DFT results

Y3In2Al3N8 [Cm]
functional: DFT (PBEsol)
avg. distance from Al to its 5 NNs: 2.136 Å

AlIn3P2O10 [P1]
functional: DFT (r2SCAN)
avg. distance from Al to its 5 NNs: 2.046 Å